Simulation summary

Formula; Symmetry; Case; Method; Remark; Result
CuPd3O4; Pmna, orthorhombic; start: r²SCAN+U; spin-polarised G0W0@r2SCAN+U; -; energy of the lowest unoccupied d state above the CBM (G0W0 from r2SCAN+U) 0.00 eV
PtZn4 (111); P213, cubic; -; r²SCAN; -; E_surf 1.0 J/m²
MgNi3Rh3P4; P-6m2; -; r²SCAN; -; "shear modulus μ 63 GPa; Young's modulus E 172 GPa"
Cs2HgZn2SiTe6; C2/c, monoclinic; -; r2SCAN+rVV10; -; bulk modulus B 24 GPa
Ba2Be2TiO6; R-3m; -; r²SCAN; -; net magnetic moment μ 0.0 μB/atom
PbBi2MgTi2O9; P1, triclinic; -; r2SCAN with the gap of HSE06, with independent particles; -; maximum refractive index over all polarization directions at a wavelength of 450 nm 2.40
YNi4B (0001); P6/mmm, hexagonal; NM calculation; GGA-PBEsol; -; E_surf 2.1 J/m²
Mg2TiTaWN5; P63mc, hexagonal; -; r²SCAN; -; enthalpy of formation -1.3 eV atom⁻¹
Ra2HfO4; Pbam, orthorhombic; -; G0W0 with spin-orbit coupling; -; computed energy gap 4.4 eV
NaAgCo2O4; P-3m1, trigonal; -; r2SCAN+U; -; computed energy gap 2.0 eV
Cu2AlRhO4; P-3m1; -; r2SCAN+U; with a line 93% as strong at 581 cm⁻¹; wavenumber of the most intense infrared absorption band 440 1/cm
ScNbO4; I-4m2; (100) surface; r²SCAN; -; E_surf 0.9 J/m²
NpWO6; P4/nmm, tetragonal; -; HSE06, on the structure from r2SCAN+U; -; electronic dielectric constant 2.45
NaBaAg; Cmcm, orthorhombic; -; r²SCAN; -; enthalpy of formation -0.2 eV atom⁻¹
LiCuMgGeTe4; I-4, tetragonal; -; r²SCAN; -; "density 4.72 g cm⁻³; energy above the lowest-energy combination of other phases 21 meV atom⁻¹; E_coh 3.05 eV atom⁻¹"
HgMo3S6; P6322, hexagonal; -; r2SCAN+rVV10; -; mean atomic volume 23 Å^3/atom
Ni3InSn2; P6/mmm, hexagonal; -; r²SCAN; -; net magnetic moment μ 0.0 μB/atom
NdNiGe3; Cmmm; -; r²SCAN; -; bulk modulus B 103 GPa
low-temperature monoclinic BaBiO3 (11-1); P21/c, monoclinic; -; r²SCAN; -; E_surf 0.7 J/m²
MnBeB3 (111); P2/m, monoclinic; NM calculation; GGA-PBEsol; -; work function φ 4.5 eV
MnTaTe; F-43m, cubic; -; a fit to the RPA's screening (on r2SCAN's bands); -; inverse screening radius 1.46 Å⁻¹
Ba4SrSn5O15; P4/mmm, tetragonal; -; r²SCAN; -; "density 7.00 g cm⁻³; energy above the lowest-energy combination of other phases 7 meV atom⁻¹; E_coh 5.21 eV atom⁻¹"
Ti3Cu; Pm-3n; -; GGA-PBEsol; -; "density 5.76 g cm⁻³; energy above the lowest-energy combination of other phases 15 meV atom⁻¹; DOS at E_F 1.26 per eV per atom"
BaSrCrWO6; F-43m, cubic; -; r²SCAN; -; "maximum local magnetic moment 2.18 μ_B; magnetization 0.19 T; modulus of the electron spin polarization P(E_F) 100 %; magnetic energy difference ΔE = E_other − E_FM (lowest-energy other order) 228 meV per magnetic atom"
PtTe8 (012); Fmmm, orthorhombic; -; r2SCAN+rVV10; -; work function φ 4.7 eV
Pt2B (10-10); P63/mmc, hexagonal; -; r²SCAN; -; E_surf 1.2 J/m²
SrNiH3 (211); Pm-3m, cubic; NM calculation; r²SCAN; -; E_surf 0.7 J/m²
AgCuIn2Te4; I-42m, tetragonal; -; r2SCAN+rVV10; -; enthalpy of formation -0.3 eV atom⁻¹
NaBa4Be2Ti2B6O18Cl3; P42nm; -; GGA-PBEsol; -; enthalpy of formation -2.7 eV atom⁻¹
ZrCoBi (100); F-43m, cubic; NM calculation; r²SCAN; -; E_surf 1.7 J/m²
SmInS3; Pnma, orthorhombic; -; HSE06+D3; -; enthalpy of formation -1.6 eV atom⁻¹
Na2SrMg2Ge2 (0001); R-3m, rhombohedral; -; r2SCAN+rVV10; -; IP 2.2 eV